{"compound": "ordered Mg0.75Hg0.25Te", "space_group": "Pm, No. 6", "system": "on the lattice of Cd3HgTe4", "method": "GW (G0W0@PBEsol)", "calculated minimum direct energy gap [eV]": 1.787}
{"compound": "CdPb4S3Se2", "space_group": "I4mm, No. 107", "system": "on the lattice of Pb4MgS3Se2", "method": "hybrid DFT (HSE06)", "calculated minimum direct energy gap [eV]": 1.026}
{"compound": "ordered Hg0.75Zn0.25S0.25Te0.75", "space_group": "R3m, No. 160", "system": "+1.2% biaxial strain in the (11-20) plane", "method": "DFT (r2SCAN)", "calculated minimum direct energy gap [eV]": 0.162}
{"compound": "C40 tungsten disilicide", "method": "hybrid DFT (HSE06)", "calculated minimum direct energy gap [eV]": 1.097}
{"compound": "Cd5S2SeTe2", "space_group": "R3m", "method": "LAK", "calculated minimum direct energy gap [eV]": 0.610}
{"compound": "CsK2SbO4", "space_group": "I-4, No. 82", "method": "r²SCAN+D3(BJ)", "calculated minimum direct energy gap [eV]": 3.440}
{"compound": "MgAs2O6", "space_group": "C2/m, No. 12", "method": "HISS+SOC", "calculated minimum direct energy gap [eV]": 6.246}
{"compound": "Bi2STeCl2", "space_group": "P3m1, No. 156", "system": "+1% uniaxial strain along [0001]", "method": "rVV10", "calculated minimum direct energy gap [eV]": 0.948}
{"compound": "IrPbNaH6", "space_group": "F-43m, No. 216", "method": "hybrid DFT (HSE06)", "calculated minimum direct energy gap [eV]": 2.965}
{"compound": "ordered Ga0.6Al0.4P0.4As0.6", "space_group": "R3m, No. 160", "method": "hybrid DFT (HSE06)", "calculated minimum direct energy gap [eV]": 2.016}
{"compound": "SrCaAuSb", "space_group": "F-43m", "method": "GW (G0W0@HSE06)", "calculated minimum direct energy gap [eV]": 0.756}
{"compound": "Mo2BaK2O8", "space_group": "R-3m, No. 166", "system": "+2% uniaxial strain along [1-100]", "method": "r²SCAN0", "calculated minimum direct energy gap [eV]": 7.197}